{"formula": "cubic Y2O3", "sg": "Ia-3", "case": "Sn on Y's site, on the Y site with 6 O neighbours at a mean 2.28 Å, net spin 0 μB at charge -1 and 1 μB at charge -2", "xc": "DFT-HSE06", "remark": "one charge is never the lowest (negative U)", "transition level above valence band (-1/-2) [eV]": 5.38, "transition level below conduction band (-1/-2) [eV]": 0.28}